First-principles data

EuIrCuZn (R3m) | MACE-MPA-0 (machine-learned potential) | formation energy from the elements -0.3 eV per atom
tetragonal perovskite SRO (I4/mcm, no. 140), (110)-plane biaxial strain: -1% | DFT (LDA) | N(E) within ~0.2 eV of E_F 0.715 states/eV per atom | spin polarisation in the vicinity of the Fermi level -10.49 % | largest on-site spin moment 0.831 μB [experimental value: unstrained SrRuO3 (perovskite, Pnma): ordered moment = 1.4 μB (for Ru, neutron diffraction)]
Ba1 F8 Pb2 Ra1 (P4/mmm, no. 123) | DFT-r2SCAN | volume per atom 19 Å³ per atom
C3 Lu2 N6 (R-3c, no. 167), uniaxial [1-100] strain of +0.8% | DFT-r2SCAN | lowest Γ-point phonon frequency excluding acoustic modes (imaginary reported as negative) 51.82 cm^-1 | relative permittivity ε_r (electronic contribution, averaged over directions) 3.625 | n_∞ (orientational average) 1.904
C3 Hf1 Nb1 Ta1 (P4mm, no. 99) | PET-OMat-S (machine-learned potential) | C44 143.0 GPa | isotropic Poisson ratio (VRH) 0.238 | polycrystalline longitudinal sound velocity 6.619 km/s | speed of sound (shear waves, polycrystal) 3.882 km/s | Debye temperature from elastic constants 564.5 K
C5 Ti4 (I4/m, no. 87) | PBEsol+DMFT | maximum dynamically screened moment of a d shell in the paramagnetic state 0.030 μB | largest unscreened (instantaneous) d-shell local moment 1.475 μB | quasiparticle mass enhancement 1.022
Al1 N2 Sc1 (I4_1/amd, no. 141), (110)-plane biaxial strain: -1.5% | DFT-PBEsol | strain energy E_s 8.042 meV/atom | mean in-plane stress (negative in compression) -8.651 GPa
OII-hafnium oxide, uniaxial [010] strain of -3% | DFT-r2SCAN | static dielectric constant κ 25 [experimental value: unstrained HfO2 (phase not stated): static permittivity = 25 (298 K)]